Calculated properties

formula; system; theory; remark; base-10 logarithm of the equilibrium fractional coverage of the intact adsorbate at 400 °C, without reactions
amorphous SiO2 with 4.1×10¹⁴ OH/cm²; "MoCl5 adsorbed on a full inhibitor layer of ethanol (bound by EtOH + OH* → C2H5O* + H2O; 3.4 per nm²), surface cell area 1.45 nm², p = 10 Pa"; transition-state theory on HSE06-D3(BJ)//r2SCAN+rVV10; "not checked against measurements; one patch of a glass that a learned potential made; the slab has a lower form; with estimated vibrations"; -7.5
amorphous Si3N4 with 4.3 NH2 and 4.3 NH per nm²; "MoOF4 adsorbed on a full inhibitor layer of acetylacetone (enol) (bound by Hacac + NH2* → C5H7O2* + NH3; 3.4 per nm²), less one molecule per cell,, 1.16 nm² cell, gas at 10 Pa"; transition-state theory on HSE06-D3(BJ)//r2SCAN+rVV10; "not checked against measurements; one patch of a glass that a learned potential made; the slab has a lower form; with estimated vibrations"; -5.0